Simulation summary

DFT-PBEsol run on SiO2(101) (α-cristobalite, 4.9 single silanols/nm²), band of the skeletal bend at CH bonded to two C and Mg (mixed with the bend of CH bonded to two C and Mg; the higher in wavenumber of 2 such; 2 modes per cell) at the reacting site after the step O-SiMe3* + MgCp2 → O-Mg(C5H5)* + Si(C5H5)Me3 (earlier: SiMe3(NMe2) binds at O-H and loses NMe2 as HNMe2), 1.6 nm² cell (remark: not checked against measurements; the product may have lower forms; rough, from few k-points) finished: in-plane IR intensity per cell (x + y) = 6.9 km/mol